Calculated properties

Compound  Symmetry  Theory  Result
Rh5Sn2Ge  No. 55  DFT-r2SCAN  interband ε2 (3 eV) 11; interband ε2 (5 eV) 8.7
ZrTa2Ru  No. 71  DFT-r2SCAN  interband ε2 (3 eV) 20; interband ε2 (5 eV) 14
Sc3Ni3Si  C2/m  DFT-r2SCAN  interband ε2 (3 eV) 12; interband ε2 (5 eV) 6.3
MnCo3N  No. 221  DFT-r2SCAN  interband ε2 (0.5 eV) 11; interband ε2 (0.75 eV) 12; interband ε2 (1 eV) 16; interband ε2 (1.25 eV) 17; interband ε2 (1.5 eV) 17; interband ε2 (2 eV) 17
FeSb2  No. 140  DFT-r2SCAN  interband ε2 (3 eV) 26; interband ε2 (5 eV) 9.8
HfZr3Bi2P2  No. 156  DFT-r2SCAN  interband ε2 (0.5 eV) 54; interband ε2 (0.75 eV) 44; interband ε2 (1 eV) 33; interband ε2 (1.25 eV) 27; interband ε2 (1.5 eV) 21; interband ε2 (2 eV) 17
Sc2Ir3Zn  No. 164  DFT-r2SCAN  interband ε2 (3 eV) 9.7; interband ε2 (5 eV) 15
Ta2NiSe4S2  No. 12  r2SCAN+rVV10  interband ε2 (0.5 eV) 8.8; interband ε2 (0.75 eV) 7.1; interband ε2 (1 eV) 3.8; interband ε2 (1.25 eV) 6.1; interband ε2 (1.5 eV) 5.9; interband ε2 (2 eV) 8.7
BaMgAuZn2  Imm2  DFT-r2SCAN  interband ε2 (0.5 eV) 72; interband ε2 (0.75 eV) 51; interband ε2 (1 eV) 39; interband ε2 (1.25 eV) 27; interband ε2 (1.5 eV) 23; interband ε2 (2 eV) 8.8
La2Pd3InSn4  No. 115  DFT-r2SCAN  interband ε2 (3 eV) 12; interband ε2 (5 eV) 8.2
LaZr4S8  No. 166  DFT-r2SCAN  interband ε2 (3 eV) 5.8; interband ε2 (5 eV) 5.5
BiScS2  No. 13  r2SCAN+rVV10  interband ε2 (0.5 eV) 0.32; interband ε2 (0.75 eV) 0.15; interband ε2 (1 eV) 0.46; interband ε2 (1.25 eV) 1.9; interband ε2 (1.5 eV) 3.0; interband ε2 (2 eV) 7.7
Sc4Al3Ge  No. 25  DFT-r2SCAN  interband ε2 (3 eV) 9.2; interband ε2 (5 eV) 11
YSb3  No. 25  r2SCAN+rVV10  interband ε2 (3 eV) 15; interband ε2 (5 eV) 8.8
Nb2RhPd6  No. 12  DFT-r2SCAN  interband ε2 (3 eV) 25; interband ε2 (5 eV) 7.5
Ca6CuN  No. 12  r2SCAN+rVV10  interband ε2 (0.5 eV) 55; interband ε2 (0.75 eV) 35; interband ε2 (1 eV) 18; interband ε2 (1.25 eV) 13; interband ε2 (1.5 eV) 7.6; interband ε2 (2 eV) 4.7
Rh3Ga  No. 59  DFT-r2SCAN  interband ε2 (3 eV) 19; interband ε2 (5 eV) 6.8
La3Au4Al7  No. 12  DFT-r2SCAN  interband ε2 (0.5 eV) 77; interband ε2 (0.75 eV) 56; interband ε2 (1 eV) 43; interband ε2 (1.25 eV) 35; interband ε2 (1.5 eV) 27; interband ε2 (2 eV) 21
LaRh2Al2  No. 139  DFT-r2SCAN  interband ε2 (0.5 eV) 72; interband ε2 (0.75 eV) 53; interband ε2 (1 eV) 36; interband ε2 (1.25 eV) 27; interband ε2 (1.5 eV) 19; interband ε2 (2 eV) 17
YScPdAg  No. 99  DFT-r2SCAN  interband ε2 (0.5 eV) 43; interband ε2 (0.75 eV) 20; interband ε2 (1 eV) 13; interband ε2 (1.25 eV) 10; interband ε2 (1.5 eV) 7.8; interband ε2 (2 eV) 7.7
ScNbCu  P4/nmm  DFT-r2SCAN  interband ε2 (0.5 eV) 60; interband ε2 (0.75 eV) 44; interband ε2 (1 eV) 39; interband ε2 (1.25 eV) 27; interband ε2 (1.5 eV) 20; interband ε2 (2 eV) 22
Hf6RuSn2  No. 189  DFT-r2SCAN  interband ε2 (3 eV) 15; interband ε2 (5 eV) 11
ScZnSi  No. 194  DFT-r2SCAN  interband ε2 (3 eV) 13; interband ε2 (5 eV) 12
Ni4Rh3  No. 139  DFT-r2SCAN  interband ε2 (0.5 eV) 104; interband ε2 (0.75 eV) 75; interband ε2 (1 eV) 60; interband ε2 (1.25 eV) 50; interband ε2 (1.5 eV) 40; interband ε2 (2 eV) 24